{"compound": "AgAuSe", "space_group": "C2/m", "method": "r2SCAN", "volume [Å³ per atom]": 22.1}
{"compound": "GdLiMg₂Mo₆O₁₆", "space_group": "P3m1", "method": "r2SCAN+U", "remark": "the magnetic order is undecided", "largest atomic moment [μB]": 6.84, "magnetisation [T]": 0.27, "lead of parallel spins over the best other order [meV per magnetic atom]": 0.0}
{"compound": "GeO₁₈Ta₂Zr₆", "space_group": "C2/c", "method": "Slack's formula on r2SCAN's elastic constants", "lattice thermal conductivity at 300 K by Slack's formula [W/(m K)]": 3.2}
{"compound": "Pr3VO7", "space_group": "P63", "method": "HSE06", "remark": "4f levels left out", "calculated band gap [eV]": 4.12}